First-principles data

Q: What does DFT (PBEsol) give for BaInP (space group Pnma)?
A: The density of states within about 0.4 eV of the Fermi level is 0.209 states/eV per atom.

Q: What does HSE12s give for a neutral magnesium-on-gold antisite (MgAu) (next to 6 Au, 1 Ga and 7 Mg) in Au6GaMg5 (space group #12) (24-atom cell) (remark: doubtful)?
A: The density of states within about 0.4 eV of the Fermi level is 0.273 states/eV per atom.

Q: What does hybrid DFT (HSE06) give for tin substituting for gallium (SnGa) (site 3 of 3) in Ga4IrPt3Sr2 (space group #21) (1 in 12)?
A: The density of states within about 0.4 eV of the Fermi level is 0.370 states/eV per atom.

Task: estimate the hybrid DFT (HSE06) result for a neutral vacant silicon site (VSi) (next to 2 Hf, 9 Si and 3 Ti) in Hf2NbSi8Ti (space group #21) (36-atom cell).
Answer: density of states within about 0.4 eV of the Fermi level 0.283 states/eV per atom

Q: What does DFT (r2SCAN) give for a neutral native scandium interstitial (Sc_i) in Ga9Hf2Sc (space group #123) (48-atom cell)?
A: The density of states within about 0.4 eV of the Fermi level is 0.340 states/eV per atom.

Task: estimate the DFT (PBEsol) result for ordered Ga6Te2.5Se0.5S2 (space group #10).
Answer: density of states within about 0.4 eV of the Fermi level 0.344 states/eV per atom and energy of mixing from Ga6Se3S2 and Ga6Te3S2 in the R-3m structure 6.157 meV/atom

Task: estimate the vdW-DF3-opt1 result for CNTiV (space group #160).
Answer: density of states within about 0.4 eV of the Fermi level 0.514 states/eV per atom

Q: What does hybrid DFT (HSE06) give for a neutral titanium-on-aluminum antisite (TiAl) (site 1 of 7) in Al11Ti5 (space group #99) (32-atom cell)?
A: The density of states within about 0.4 eV of the Fermi level is 0.345 states/eV per atom.

Q: What does vdW-DF-C09 give for copper substituting for magnesium (Cu_Mg) in spinel Mg2O4V (1 in 8)?
A: The density of states within about 0.4 eV of the Fermi level is 0.341 states/eV per atom, the spin polarisation near the Fermi level is 97.10 %, the net spin moment of the cell is 3 μB and the largest spin moment on one atom is 0.858 μB.

Q: What does DFT (PBEsol) give for TiRh2Si (space group I4/mmm)?
A: The density of states within about 0.4 eV of the Fermi level is 0.531 states/eV per atom.

Task: estimate the OFR2 result for cadmium substituting for copper (CdCu) in CuRbTe3 (space group #15) (1 in 6).
Answer: density of states within about 0.4 eV of the Fermi level 0.373 states/eV per atom

Task: estimate the DFT (r2SCAN) result for Ba4FeGaSe2 (space group #6).
Answer: density of states within about 0.4 eV of the Fermi level 0.556 states/eV per atom, spin polarisation near the Fermi level 6.60 %, largest spin moment on one atom 3.009 μB and energy of mixing from Ba2GaSe and Ba2FeSe in the Cmcm structure -18.11 meV/atom